DFT results

With GW (G0W0@r2SCAN), we obtain for NaCuTe (space group P4/nmm, no. 129) a quasiparticle renormalization factor Z at the VBM of 0.74 and a spectral weight of the quasiparticle peak at the CBM of 0.80. With GW (G0W0@r2SCAN), we obtain for CuMg2AlSe4 (space group I-42m) a quasiparticle renormalization factor Z at the VBM of 0.71 and a spectral weight of the quasiparticle peak at the CBM of 0.81. With GW (G0W0@r2SCAN), we obtain for stannite Cu2HgGeS4 a quasiparticle renormalization factor Z at the VBM of 0.65 and a spectral weight of the quasiparticle peak at the CBM of 0.71. Calculations on HfTiO4 (space group I-4m2, no. 119) with GW (G0W0@r2SCAN) yield a quasiparticle renormalization factor Z at the VBM of 0.73 and a spectral weight of the quasiparticle peak at the CBM of 0.74. Calculations on In7GaP8 (space group F-43m, no. 216) with GW (G0W0@r2SCAN) yield a quasiparticle renormalization factor Z at the VBM of 0.76, a spectral weight of the quasiparticle peak at the CBM of 0.78 and a computed fundamental gap including spin–orbit effects of 1.43 eV. With GW (G0W0@r2SCAN), we obtain for LiCuO (space group I4/mmm) a quasiparticle renormalization factor Z at the VBM of 0.69 and a spectral weight of the quasiparticle peak at the CBM of 0.78. With GW (G0W0@r2SCAN), we obtain for CuMg2GaSe4 (space group I-42m, no. 121) a quasiparticle renormalization factor Z at the VBM of 0.70 and a spectral weight of the quasiparticle peak at the CBM of 0.79. With GW (G0W0@r2SCAN), we obtain for Ag4HgGe2S7 (space group Cc, no. 9) a quasiparticle renormalization factor Z at the VBM of 0.75 and a spectral weight of the quasiparticle peak at the CBM of 0.79. With GW (G0W0@r2SCAN), we obtain for Cu2BeSiTe4 (space group I-42m, no. 121) a quasiparticle renormalization factor Z at the VBM of 0.73 and a spectral weight of the quasiparticle peak at the CBM of 0.76. Calculations on stannite Cu2CdGeS4 with GW (G0W0@r2SCAN) yield a quasiparticle renormalization factor Z at the VBM of 0.69 and a spectral weight of the quasiparticle peak at the CBM of 0.77. With GW (G0W0@r2SCAN), we obtain for Ag2ZnIn2S5 (space group Cm, no. 8) a quasiparticle renormalization factor Z at the VBM of 0.75 and a spectral weight of the quasiparticle peak at the CBM of 0.79. Calculations on Ag2In2Te3S (space group C2, no. 5) with GW (G0W0@r2SCAN) yield a quasiparticle renormalization factor Z at the VBM of 0.74 and a spectral weight of the quasiparticle peak at the CBM of 0.77. With GW (G0W0@HSE06), we obtain for Cu2CdSnTe2Se2 (space group Fmm2) a quasiparticle renormalization factor Z at the VBM of 0.73 and a spectral weight of the quasiparticle peak at the CBM of 0.76. With GW (G0W0@r2SCAN), we obtain for AgGaTeSe (space group Cc) a quasiparticle renormalization factor Z at the VBM of 0.76 and a spectral weight of the quasiparticle peak at the CBM of 0.78. Calculations on AgCd2InS4 (space group Cm) with GW (G0W0@r2SCAN) yield a quasiparticle renormalization factor Z at the VBM of 0.75 and a spectral weight of the quasiparticle peak at the CBM of 0.80. With GW (G0W0@r2SCAN), we obtain for sulvanite (Cu3VS4) a quasiparticle renormalization factor Z at the VBM of 0.70 and a spectral weight of the quasiparticle peak at the CBM of 0.69.